DFT results

Crystal & System & Theory & Remark & ε(+1/0) − E_VBM, Al0.25Ga0.75N [eV] \\
\hline
N_3≡Ge configuration, Ge substituting for the dangling-bond Ga, near the interface of SiO2 on the polar Al0.25Ga0.75N faces & site in Al0.25Ga0.75N, distance to interface 1 = 0.5 Å, Al0.25Ga0.75N(0001) metal face next to SiO2 & r2SCAN & one site in one model; includes a wider rearrangement of the stack; the same calculation in HSE06 missed its lab check & 1.49 \\